* C-type Y2O3, Si atom occupying an Y lattice site next to a Si atom occupying an Y lattice site (SiY–SiY), charge +1, spin 1/2, on the Y site with 6 O at a mean 2.28 Å and the Y site with 6 O at a mean 2.28 Å, about C1 symmetry, nucleus: Y with 6 O at 2.17 to 2.56 Å, with the most spin: HSE06 (remark: this charge is never the stable one) net spin on the atom (in its Voronoi cell) 0.280 electrons, net s spin on the atom (in its PAW sphere) 0.024 electrons, net p spin on the atom (in its PAW sphere) 0.032 electrons, net d spin on the atom (in its PAW sphere) 0.141 electrons, net f spin on the atom (in its PAW sphere) 0.002 electrons
* hexagonal GaN, F interstitial next to an In atom occupying a Ga lattice site (F_i–In_Ga), charge 0, spin 1/2, about C1 symmetry, nucleus: Ga with 4 N at 1.90 to 1.93 Å, 1.9 Å from the atom with the most spin: r2SCAN on HSE06 geometries (remark: this charge is never the stable one) net spin on the atom (in its Voronoi cell) -0.006 electrons
* hexagonal La2O3, N atom occupying an O lattice site next to a N atom occupying an O lattice site (NO–NO), charge +1, spin 1/2, on the O site with 6 La at a mean 2.73 Å and the O site with 4 La at a mean 2.39 Å, about Cs symmetry, nucleus: La with 6 O at 2.35 to 2.78 Å and 1 N at 2.65 Å, 2.65 Å from the atom with the most spin: HSE06 (remark: this charge is never the stable one) net spin on the atom (in its Voronoi cell) 0.020 electrons, net s spin on the atom (in its PAW sphere) 0.001 electrons, net p spin on the atom (in its PAW sphere) 0.005 electrons, net d spin on the atom (in its PAW sphere) 0.007 electrons, net f spin on the atom (in its PAW sphere) 0.005 electrons
* ZB InP, P-on-In antisite defect (PIn), charge +1, spin 1/2, about C3v symmetry, nucleus: P with 1 P at 2.28 Å and 3 In at 2.62 to 2.66 Å, 3.98 Å from the atom with the most spin, mean of 3 alike: PBEsol on HSE06 geometries (remark: its structure isn't quite that of the measured centre) net spin on the atom (in its Voronoi cell) 0.074 electrons